Simulation summary

ThIr2Ge2 (P4/nmm) by r²SCAN with the coupling to phonons → Sommerfeld coefficient γ in r2SCAN 12.70 mJ/(mol K²)
CaRh2 (Fd-3m) by r²SCAN with the coupling to phonons → Sommerfeld coefficient γ in r2SCAN 23.56 mJ/(mol K²)
LiAl3 (I4/mmm) by r²SCAN with the coupling to phonons → Sommerfeld coefficient γ in r2SCAN 4.77 mJ/(mol K²)
AcRu2In2B (P4/mmm) by r²SCAN with the coupling to phonons → Sommerfeld coefficient γ in r2SCAN 4.33 mJ/(mol K²)
LaPtSi3 (I4mm) by r²SCAN with the coupling to phonons → Sommerfeld coefficient γ in r2SCAN 4.17 mJ/(mol K²)
BaRu2P2 (I4/mmm) by r²SCAN with the coupling to phonons → Sommerfeld coefficient γ in r2SCAN 4.79 mJ/(mol K²)
ScBe2P2 (P-3m1) by r²SCAN with the coupling to phonons → Sommerfeld coefficient γ in r2SCAN 4.78 mJ/(mol K²)
L10 PtZn by r²SCAN with the coupling to phonons → Sommerfeld coefficient γ in r2SCAN 1.14 mJ/(mol K²)
Tc2RuC (P-3m1) by r²SCAN with the coupling to phonons → Sommerfeld coefficient γ in r2SCAN 7.18 mJ/(mol K²)
PtCuBe2 (P4/mmm) by r²SCAN with the coupling to phonons → Sommerfeld coefficient γ in r2SCAN 4.41 mJ/(mol K²)
TiNb2 (P-3m1) by r²SCAN with the coupling to phonons → Sommerfeld coefficient γ in r2SCAN 24.92 mJ/(mol K²)
Zr2MoTc (Fm-3m) by r²SCAN with the coupling to phonons → Sommerfeld coefficient γ in r2SCAN 20.87 mJ/(mol K²)